Crystal; Space group; System; Functional; Remark; Defect formation enthalpy ΔHf [eV]
CrGaNi14; P4/mmm; neutral antisite gallium on the nickel sublattice (Ga_Ni) (site 3 of 5), 32-atom cell, μi = μi(pure element); GAM; doubtful: it includes the strain energy of another functional's geometry; -1.5
FeIrPdRh; P4mm; neutral antisite iridium on the rhodium sublattice (Ir_Rh), 32-atom cell, μi = μi(pure element); mBEEF; doubtful: it includes the strain energy of another functional's geometry; 0.2
AsIn6NP4; P3m1; neutral antisite indium on the phosphorus sublattice (In_P) (site 4 of 4), 36-atom cell, μi = μi(pure element); optB88-vdW; doubtful: it includes the strain energy of another functional's geometry; 2.4
CuIn; I4/m; neutral In vacancy, 24-atom cell, In-rich; PET-MAD-S 1.6 (machine-learned potential); -; 1.2